formula & space group & system & theory & remark & result & expt. \\
\hline
Na5LiSe6 & P-62m, #189 & -1.6% strain applied along the [001] axis & LDA & - & density of states within about 0.4 eV of the Fermi level 0.317 states/eV per atom & - \\
CuAl2O4 spinel & - & - & PBE & not the ground state; doubtful & density of states within about 0.4 eV of the Fermi level 0.439 states/eV per atom & - \\
TaWSe4 & Pmmn, #59 & - & LDA & doubtful & density of states within about 0.4 eV of the Fermi level 0.458 states/eV per atom & - \\
NbWS3Te & Pm, #6 & (001)-plane biaxial strain: +0.5% & optB88-vdW & doubtful & density of states within about 0.4 eV of the Fermi level 0.485 states/eV per atom & - \\
MgV2O4 & I4_1/amd, #141 & (001)-plane biaxial strain: +1% & PBEsol & - & density of states within about 0.4 eV of the Fermi level 0.652 states/eV per atom; energy relative to the unstrained cell 1.415 meV/atom; mean in-plane stress, positive in tension 2.046 GPa & - \\
MnAu & Pm-3m, #221 & in the unit cell of MnZn & SCAN & - & density of states within about 0.4 eV of the Fermi level 0.414 states/eV per atom; largest spin moment on one atom 3.919 μB & unstrained MnAu (distorted CsCl type, P4/mmm): ordered moment = 3.5 μB (for Mn) \\
ordered Sn0.75Si0.75Ge0.5C & Cm, #8 & (001)-plane biaxial strain: +3% & PBEsol & - & density of states within about 0.4 eV of the Fermi level 0.124 states/eV per atom; energy relative to the unstrained cell 17.49 meV/atom; mean in-plane stress, positive in tension 5.720 GPa & - \\
W8SiCN6 & Fmm2, #42 & - & PBEsol & - & density of states within about 0.4 eV of the Fermi level 0.424 states/eV per atom & - \\